{"compound": "non-crystalline TiO2", "system": "reaction Ti-O + HBr → Ti-Br + H-O of one molecule with one Ti-O bond, one representative site, d(Ti–O) = 1.74 Å, ∠Ti–O–Ti = 165°, attacked Ti bound to 6 O, leaving O to 2 Ti", "method": "PBE0-D3(BJ) on r²SCAN+rVV10 geometries", "remark": "a learned potential made the glass", "calculated E_LUMO − E_HOMO at Γ for the starting cell without the molecule [eV]": 4.96}
{"compound": "MgO", "space_group": "Fm-3m", "system": "N_O-N_O associate, charge +1, spin 1/2, about D2h symmetry", "method": "DD-PBE0 on HSE06 geometries", "remark": "this charge is never the stable one", "net unpaired spin on all magnesium atoms combined [electrons]": 0.10, "net unpaired spin on all nitrogen atoms combined [electrons]": 0.86, "net unpaired spin on all oxygen atoms combined [electrons]": 0.04}
{"compound": "wurtzite AlN", "system": "Si_Al-Hf_Al associate, charge 0, atom: Hf with 4 N at 2.02 to 2.17 Å, part of the defect", "method": "r²SCAN ΔSCF", "remark": "such values missed their lab check, which had only other elements; the frozen core may make Hf's shifts 10 to 20% too large", "Hf 4f core-level binding energy shift relative to substitutional Hf on the Al site in charge state +1 [eV]": -1.39, "initial-state contribution to the Hf 4f core-level shift relative to substitutional Hf on the Al site in charge state +1 [eV]": -1.18, "Hf 4f XPS shift due to final-state effects (referenced to hafnium substituting for aluminum in the +1 charge state) [eV]": -0.21}
{"compound": "amorphous oxide with a metal composition of In:Ga:Zn = 1:4:1", "system": "O atom (neighbours Ga at 1.89 Å (which has 5 O), Ga at 1.97 Å (5 O), Zn at 2.03 Å (4 O), In at 2.29 Å (5 O); 3.65 Å from the defect) at interstitial H (charge -1; as H on metal; nearest metals Ga at 1.8 Å, In at 1.9 Å, Ga at 2.2 Å, Ga at 3.2 Å and Ga at 3.3 Å)", "method": "HSE06 ΔSCF on r²SCAN geometries", "remark": "not checked against measurements; a learned potential made the glass; usually not the lowest form at this charge; includes a lasting rearrangement of the glass; without the cell's charged background, about 0.2 eV higher per unit of positive charge", "O 1s core-level binding energy shift relative to the O average in the defect-free film [eV]": -0.70}